{"formula": "Si(001)-(2×1) with no spectator adsorbates around the reaction site", "case": "reaction GeH3* → GeH2* + H* (decomposition of an adsorbed fragment; the group's H moves to a surface Si atom that is bonded to its site, and its Ge atom bonds to a surface Si atom that is bonded to its site) at neighbouring atoms of two dimers in one row (Si-GeH3 and Si-H), 2.36 nm² surface cell", "xc": "r2SCAN+rVV10", "zero-point correction to the activation barrier [eV]": -0.03}
{"formula": "neutral Ag atom interacting with a neutral Ta atom in vacuum", "case": "lowest-energy state found, with respect to the isolated atoms", "xc": "scalar-relativistic Hartree-Fock", "remark": "not checked against measurements; lacks spin-orbit coupling, which matters here", "interaction energy (1.1 Å apart) [eV]": 154.4, "interaction energy (1.2 Å apart) [eV]": 98.77, "interaction energy (1.3 Å apart) [eV]": 64.06, "interaction energy (1.4 Å apart) [eV]": 42.24, "interaction energy (1.5 Å apart) [eV]": 28.20, "interaction energy (1.6 Å apart) [eV]": 19.12}
{"formula": "Ta at the coincidence interface of Ru(0001) with Ta-terminated WC-type TaN(0001)", "case": "most stable site, solute coverage 1 atom per 1.01 nm², 16:13 coincidence cell, 13.9° rotation, TaN strained 2.2% and 2.2%", "xc": "r2SCAN meta-GGA", "remark": "an idealized interface, with no sites tried inside the TaN", "shortest Ta-Ru distance from the solute [Å]": 2.62, "Bader charge of the Ta solute [e]": 1.41, "Hirshfeld magnetic moment of the Ta solute [μB]": 0.00, "Voronoi volume of the Ta solute [Å³]": 14.2}
{"formula": "the reaction CH3CH2CH2* → CH3CH2CH* + H* on Ir(111)", "xc": "harmonic transition-state theory on rev-vdW-DF2", "remark": "this method missed its lab check on barriers", "log10 of the forward rate constant in s⁻¹ (200 °C)": 10.9, "log10 of the forward rate constant in s⁻¹ (300 °C)": 11.3, "log10 of the forward rate constant in s⁻¹ (400 °C)": 11.5, "log10 of the backward rate constant in s⁻¹ (300 °C, per site at unit coverages)": 8.5}
{"formula": "clean Si(001)-2×1, with one Ge atom in the nearest like top site that isn't bonded to the site", "case": "reaction BH3(g) → BH2* + H* (dissociative adsorption) at the two atoms of one dimer (bare Si and bare Si), 2.36 nm² cell", "xc": "RPBE//r2SCAN+rVV10", "remark": "not checked against measurements", "adsorption energy before reaction (negative if bound) [eV]": -1.63, "reaction energy (from the separated reactants to the product) [eV]": -1.59}
{"formula": "the gas-phase reaction SeHI → SeH + I", "xc": "CCSD(T)//PBE0-D3(BJ)", "remark": "spin-orbit coupling is treated only roughly", "bond dissociation enthalpy at 298 K [kJ/mol]": 164.6}
{"formula": "oxygen vacancy in amorphous In₂O₃", "case": "averaged over sites", "xc": "DD-PBE0", "remark": "a learned potential made the glass; not checked against measurements; only 4 of 28 sites gave a value; in r2SCAN it would probably ionise first at most sites; a larger cell would probably lower r2SCAN's barrier at most sites", "lowest single-hop barrier (charge 0, the vacancy moves) [eV]": 1.73}
{"formula": "amorphous In-Ga-Zn oxide (In:Ga:Zn = 1:1:2)", "case": "Ga atom (bonded to 4 O and 1 H; to 5 O without the defect; 2.02 Å from the defect) at an O vacancy holding one H (charge -1; as H on metal; the missing O was bonded to 1 In, 1 Ga and 2 Zn; nearest metals In at 1.7 Å, In at 2.1 Å, Zn at 2.2 Å, Ga at 2.7 Å and Zn at 3.2 Å)", "xc": "r2SCAN meta-GGA", "remark": "not checked against measurements; a learned potential made the glass; metals trap two of the electrons, and in HSE06 such forms are almost never as stable as charge +1; includes a lasting rearrangement of the glass; without the cell's charged background, about 0.2 eV higher per unit of positive charge; with the core hole its sign may differ", "initial-state Ga 1s binding-energy shift (relative to its element's mean in the defect-free film) [eV]": -0.04, "initial-state Ga 1s binding-energy shift (relative to the same atom without the defect) [eV]": 0.33}
{"formula": "(113)[11̄0] symmetric tilt boundary of C11b-WSi₂", "xc": "RPBE", "remark": "not checked against measurements", "grain boundary energy [J/m²]": 1.875}
{"formula": "pristine W(110)", "case": "surface W atom (bonded to 10 W, and to Cl of the adsorbate; level with the adsorbate-free surface's top heavy atom; one of 2 alike) beside reacted HCl (split into Cl (on W) and H (on W)), 0.88 nm⁻² coverage", "xc": "r2SCAN+rVV10", "remark": "other products may be lower", "shortest bond length W-W [Å]": 2.67, "longest bond length W-W [Å]": 3.18, "bond length W-Cl (to the adsorbate) [Å]": 2.48}
{"formula": "NF₃ on a (2×1)-O overlayer at threefold hollows on Mo(110), θ_O = 1/2 ML", "case": "coverage 0.89 per nm², reacted: split into N (on Mo) and 3 × F (on Mo), 3 F-N bonds opened", "xc": "r2SCAN+rVV10", "remark": "not checked against measurements; other products may be lower", "reactive adsorption energy from the gas (negative if exothermic) [eV]": -10.71}
{"formula": "amorphous 10:1:1 indium-gallium-zinc oxide", "case": "O atom (bonded to 4 In; to 3 In without the defect; 2.66 Å from the defect) at interstitial H (charge -1; as H on metal; nearest metals In at 1.8 Å, In at 2.1 Å, In at 2.8 Å, In at 2.8 Å and In at 2.8 Å)", "xc": "LAK on r2SCAN geometries", "remark": "such values missed their lab check; a learned potential made the glass; usually not the lowest form at this charge", "quadrupole coupling C_Q of ¹⁷O [MHz]": 2.57}